Computed values

We ran PBEsol on triclinic MnGa2S2Se2 (space group P1) and found that its lowest optical-branch frequency at the BZ center (negative for an imaginary mode) is 80.27 1/cm.

When orthorhombic BaSrMgSb2 (space group Cmc21) is calculated with PBEsol, the lowest optical-branch frequency at the BZ center (negative for an imaginary mode) is 54.32 1/cm.

When monoclinic Sc4GeSe2P (space group P2/m) is calculated with PBEsol, the lowest optical-branch frequency at the BZ center (negative for an imaginary mode) is 107.7 1/cm.

When cubic Zn2Si (space group Fm-3m) ((001) biaxial strain, ε = +1%) is calculated with r2SCAN, the lowest optical-branch frequency at the BZ center (negative for an imaginary mode) is 130.7 1/cm.

When monoclinic InTaO4 (space group C2/m) is calculated with r2SCAN, the lowest optical-branch frequency at the BZ center (negative for an imaginary mode) is 69.05 1/cm, the average high-frequency dielectric constant is 3.921 and the mean long-wavelength refractive index is 1.980.

When hexagonal Al2InP3 (space group P6322) is calculated with LDA, the lowest optical-branch frequency at the BZ center (negative for an imaginary mode) is 54.09 1/cm.

When monoclinic Cu2CdGeSe3Te (space group Cm) (uniaxially strained by +1% along [010], zero transverse strain) is calculated with MACE-MPA-0 (machine-learned potential), the lowest optical-branch frequency at the BZ center (negative for an imaginary mode) is 46.14 1/cm.

When monoclinic Mg2BrI3 (space group Pm) (-1.5% [010] uniaxial strain) is calculated with LDA, the lowest optical-branch frequency at the BZ center (negative for an imaginary mode) is 63.92 1/cm.

We ran r2SCAN on orthorhombic Si3C (space group Imm2) ((001) biaxial strain, ε = -4.5%) and found that its lowest optical-branch frequency at the BZ center (negative for an imaginary mode) is 77.20 1/cm.

When Ta2V2WFe (space group P4mm) is calculated with r2SCAN (remark: doubtful), the lowest optical-branch frequency at the BZ center (negative for an imaginary mode) is 69.24 1/cm.

We ran LDA on Ga3NAs2 (space group P3m1) (+2.4% biaxial strain in the (10-10) plane) and found that its lowest optical-branch frequency at the BZ center (negative for an imaginary mode) is 57.29 1/cm.

When tetragonal LaAuZnGa2 (space group I-4m2) is calculated with r2SCAN, the lowest optical-branch frequency at the BZ center (negative for an imaginary mode) is 36.61 1/cm.